Computed values

When the reactant complex of the gas-phase reaction Hf(N(CH3)2)3Cp + C6H5OH → Hf(OC6H5)(N(CH3)2)2Cp + HN(CH3)2 (singlet; second reactant: a molecular model of a phenolic hydroxyl; surface modeled: an oxidised carbon mask, or a resist) is calculated with r2SCAN-D4//ωB97X-D3(BJ) (remark: not checked against measurements), the enthalpy at 298 K relative to the separated reactants is -40.6 kJ/mol. When regular O atom near the a-HfO$_2$/a-InGa$_3$Zn$_2$O$_8$ interface (1.0 Å into the amorphous HfO2 from interface 1, total charge +1, reaction: O-H → H on another O, sought towards the channel's middle) is calculated with r2SCAN (remark: one path at one site in one model; only H's modes are counted; not checked against measurements), the zero-point correction to the forward barrier (with hydrogen) is -0.143 eV, the zero-point correction to the forward barrier (with deuterium) is -0.101 eV, the zero-point correction to the reverse barrier (with hydrogen) is -0.152 eV, the zero-point correction to the reverse barrier (with deuterium) is -0.108 eV, the zero-point correction to the reaction energy (with hydrogen) is 0.010 eV and the zero-point correction to the reaction energy (with deuterium) is 0.007 eV. We ran r2SCAN+rVV10 on a top Hf atom (originally bonded to 6 F) carrying 3 Cl (the surface has 3 F fewer) on amorphous-phase HfOF$_2$ (1.39 nm² slab cell) (remark: one site of one small amorphous model) and found that its Bader charge of the Hf atom is 2.66 e, its total Bader charge of the ligands is -1.89 e, its outward displacement of the Hf atom is -0.05 Å, its length of the Hf atom's shortest bond to the surface is 1.97 Å and its number of the Hf atom's remaining bonds to the surface is 3. We ran rev-vdW-DF2//r2SCAN+rVV10 on the reaction Ru(EtCp)(NC4H4) → Ru(EtCp)* + NC4H4* (Ru(EtCp)(NC4H4) = (ethylcyclopentadienyl)(pyrrolyl)ruthenium) at a full inhibitor layer of aniline (bound by aniline → C6H6N* + ½ H2; 1.9 per nm²), less one molecule per cell, on clean Ru(0001) (in-plane cell area 1.57 nm²) (remark: not checked against measurements) and found that its transition-state energy (relative to the separated reactants) is -2.52 eV, its activation barrier (from the adsorbed state) is 0.77 eV, its shift of the transition-state energy by the inhibitor (inhibited less uninhibited surface, each at its best site) is 0.64 eV and its reaction energy (from the separated reactants to the adsorbed products) is -2.67 eV. When the product complex of the gas-phase ligand exchange ScCp3 + AlH3 → ScHCp2 + AlH2Cp (singlet) is calculated with ωB97X-D3(BJ), the entropy at 298 K and 1 bar relative to the separated reactants is -127.7 J/(mol K), the Sc-Al distance (additional bond between the two reactants) is 2.84 Å, the Sc-Al Mayer bond order (additional bond between the two reactants) is 0.35, the Sc-H distance (additional bond between the two reactants) is 1.97 Å, the Sc-H Mayer bond order (additional bond between the two reactants) is 0.40 and the total Hirshfeld charge on the first reactant's atoms is 0.11 e. When dissociative ionization of gaseous CHI into CH + I⁺ + 2 e⁻ by electron impact is calculated with B2GP-PLYP-D3(BJ)//ωB97X-D3(BJ) (remark: this method's mean absolute error is over its lab check's limit; a ground state's spin is unsure), the thermochemical threshold energy at 0 K is 12.88 eV. When the cleavage of the Si-N bond in SiF$_3$-N(SiH$_3$)$_2$ (Si3N4 cluster model) by aqueous HF in the presence of HCl (1 M pre-complexed etchant, +3 explicit H2O, associative route) is calculated with ωB97M-V/C-PCM//B3LYP-D4 (remark: this method missed its lab check), the Gibbs energy of the third intermediate relative to the separated reactants (adduct, 25 °C) is -1.8 kJ/mol, the Gibbs energy of the fourth transition state relative to the separated reactants (Si-N breaks, 25 °C) is 7.8 kJ/mol and the Gibbs energy of the product complex relative to the separated reactants (25 °C) is -49.6 kJ/mol. When C occupying an interfacial Si site in the coherent C54 TiSi$_2$(001)/O-terminated α-quartz SiO$_2$(0001) heterostructure (most stable site, one solute atom per 0.59 nm², matched at 1:1 surface cells, rotated by 0.1°, SiO2 strained by -2.9% and -3.4%, with a the shortest axis and c the longest) is calculated with r2SCAN (remark: an idealized interface, with no sites tried inside the SiO2), the shortest C-Si distance from the solute is 1.82 Å, the shortest C-Ti distance from the solute is 2.02 Å, the Bader charge of the C solute is -2.19 e and the Voronoi volume of the C solute is 11.0 Å³. We ran ωB97X-D3(BJ) on gaseous AlF2I⁻ (doublet, anion of: difluoroiodoaluminium) and found that its Hirshfeld charge on the Al atom is 0.15 e, its Hirshfeld charge on each F atom is -0.38 e, its Hirshfeld charge on the I atom is -0.40 e, its Hirshfeld spin population on the Al atom is 0.78, its Hirshfeld spin population on each F atom is 0.05 and its Hirshfeld spin population on the I atom is 0.13. When cubic zinc-blende Ga$_{0.75}$Sc$_{0.25}$N with 8.33% of the cations substituted by Y (σ = 0, single SQS configuration, Ga$_{32}$Sc$_{12}$Y$_4$N$_{48}$) is calculated with r2SCAN+rVV10 (remark: not checked against measurements), the energy relative to the wurtzite phase is 70.8 meV per formula unit. We ran BEEF-vdW on rev-vdW-DF2 geometries on an ordered monolayer of C6H6O (R-OH → RO* + H*, R = phenyl, H* on a surface anion) on adsorbate-free α-Al$_2$O$_3$(0001) (remark: not checked against measurements; a small difference, which magnifies errors) and found that its reaction energy per added molecule (on going from 2.56 to 3.41 per nm², negative if favourable) is -1.9 eV and its reaction energy per added molecule (on going from 3.41 to 5.11 per nm², negative if favourable) is -1.4 eV. When the reaction NH2* + HCOOH → O2CH* + NH3 on amorphous Si3N4 with 4.3 NH2 and 4.3 NH per nm² (1.16 nm² cell, gas at 10 Pa) is calculated with transition-state theory on ωB97M-V//r2SCAN+rVV10 (remark: r2SCAN+rVV10 missed its lab check on sticking probabilities; its edge-sharing tetrahedra may be unusually reactive; one patch of a glass that a learned potential made; the slab has a lower form), the log10 of the net rate per site in s⁻¹, ignoring competing reactions (150 °C) is -0.2, the log10 of the net rate per site in s⁻¹, ignoring competing reactions (250 °C) is -0.1, the log10 of the net rate per site in s⁻¹, ignoring competing reactions (350 °C) is 0.0 and the log10 of the net rate per site in s⁻¹, ignoring competing reactions (450 °C) is 0.0. When the solution-phase binding step F⁻ + [VOF$_3$(H$_2$O)]⁻ ⇄ [VOF$_4$]²⁻ + H$_2$O (solvent: water) is calculated with r2SCAN-D4/SMD//B3LYP-D4 with no outer waters (remark: the same calculation in ωB97M-V/SMD missed its lab check; the method's mean absolute error on like measurements is 8.8 log units), the log10 of the binding constant at 25 °C is 12.3. We ran r2SCAN on r2SCAN+rVV10 geometries on a surface Si atom (bonded to 3 Co and 3 Si, and to Al of the adsorbate; level with the adsorbate-free surface's top heavy atom) beside intact adsorbed AlEt3 on clean Si-Co-Si trilayer-terminated CoSi$_2$(111) (areal coverage of 0.91 per square nanometer) (remark: at best metastable, as a reacted form is lower) and found that its Bader charge of Si (ground state) is 0.21 e and its Bader charge of Si (with the core hole, counting its charge) is -0.68 e. We ran r2SCAN on substitutional N at the O site in a-InGaZnO with In:Ga:Zn = 1:1:4 (at an O site with original bond lengths of 1.85 and 1.85 Å (Ga–O) and 1.92 Å (Zn–O), E$_F$ at the CBM, relative to ½N$_2$ and ½O$_2$) (remark: a learned potential made the glass; not checked against measurements, and a related check on crystals missed; one site in one model) and found that its formation energy (charge +1) is 5.38 eV and its formation energy (charge -1) is 3.84 eV. When a rock-salt MgO supercell with 1 of its 16 Mg atoms replaced by Ca (stress-free, space group Im-3m) is calculated with PBEsol (remark: not checked against measurements), the lowest zone-center optical phonon (32-atom cell, no LO-TO splitting) is 240 cm-1 and the highest zone-center optical phonon (32-atom cell, no LO-TO splitting) is 624 cm-1. When polar orthorhombic ZrO$_2$ (S.G. 29, Pca21), 6.25% O site vacancies, uncompensated (no applied stress, Zr$_{32}$O$_{60}$ supercell, polarity inversion in 32 f.u. via the lowest-energy unconstrained route found) is calculated with r2SCAN+rVV10 (remark: the saddle is unconfirmed), the volume per cation site (at the transition state) is 33.62 Å³ and the calculated band gap (at the transition state) is 1.2 eV. We ran r2SCAN ΔSCF on an O atom (of a hydroxyl; neighbours Ga at 2.05 Å (which has 5 O), In at 2.15 Å (3 O); H at 0.969 Å; 0.97 Å from the defect) at interstitial H (charge -1; as a hydroxyl; nearest metals Ga at 2.4 Å, In at 2.5 Å, Ga at 3.0 Å, In at 3.3 Å and Ga at 3.3 Å) in amorphous phase of In-Ga-Zn-O with 1:2:1 cation stoichiometry (remark: a learned potential made the glass; metals trap two of the electrons, and in HSE06 such forms are almost never as stable as charge +1; includes a lasting rearrangement of the glass; without the cell's charged background, about 0.2 eV higher per unit of positive charge) and found that its core-level O 1s binding-energy shift (relative to its element's mean in the defect-free film) is 1.07 eV. When wurtzite GaN with 16.7% Mg and 16.7% Zr on the cation sublattice (σ = 0, single SQS configuration, Ga$_{32}$Mg$_8$Zr$_8$N$_{48}$) is calculated with PBEsol (remark: not checked against measurements), the lattice constant a is 3.290 Å and the lattice constant c is 5.216 Å. We ran transition-state theory on HSE06-D3(BJ)//r2SCAN+rVV10 on the reaction GeCl4 → GeCl3* + Cl* on germanium (100) surface, 2×1 dimer reconstruction, with one hydrogen atom on each dimer atom (A = 1.28 nm², P = 10 Pa) (remark: r2SCAN+rVV10 missed its lab check on sticking probabilities; from a constrained structure, not a true saddle; the product can fall back, so it assumes a further step that takes 1 s; with estimated vibrations) and found that its log10 of the net rate per site in s⁻¹, ignoring competing reactions (150 °C) is -7.2, its log10 of the net rate per site in s⁻¹, ignoring competing reactions (250 °C) is -5.7, its log10 of the net rate per site in s⁻¹, ignoring competing reactions (350 °C) is -5.2 and its log10 of the net rate per site in s⁻¹, ignoring competing reactions (450 °C) is -6.0. When the reaction B-C + H2O → B-OH + H-C of one molecule with one B-C bond in a-SiBCN containing 8 at.% H (Si$_{28}$B$_{24}$N$_{54}$C$_8$H$_{10}$ cell) (local environment of one bond selected as typical: 1.61 Å long, 2 N and 1 C on the attacked B, 1 B and 3 Si on the outgoing C, whose other bonds lie at 102°, 110° and 132° to it) is calculated with r2SCAN+rVV10 (remark: not checked against measurements; the glass is a bond-switching model; this glass's gap and easiest reactions may be those of defects), the energy of the molecule beside the bond before it reacts (relative to the free gas and the empty glass) is -0.69 eV. We ran rev-vdW-DF2 on Mo((CH3)3CN)2(N(CH3)2)2 adsorbed on Si-terminated hexagonal MoSi2(10-11) (remark: this method missed its lab check; some starts fell apart, so it may be short-lived) and found that its adsorption energy (negative if bound) is -2.34 eV and its formation energy (against Mo(s), CH4(g), NH3(g) and H2(g)) is 8.18 eV. When interstitial B in rhombohedral yttrium oxyfluoride (R-3m) is calculated with HSE06, the distance from the B atom to its nearest neighbour, O (charge +3) is 1.36 Å, the distance from the B atom to its nearest neighbour, O (charge +1) is 1.42 Å, the distance from the B atom to its nearest neighbour, O (charge 0) is 1.50 Å, the distance from the B atom to its nearest neighbour, O (charge -1) is 1.33 Å, the distance from the B atom to its nearest neighbour, O (charge -2) is 1.41 Å and the distance from the B atom to its nearest neighbour, O (charge -3) is 1.48 Å. When substitutional Y on the Si site in alpha-quartz silica (ground-state structure at each charge state q) is calculated with DD-r2SCAN (remark: not checked against measurements), the relaxation volume (charge 0) is 21.5 Å³.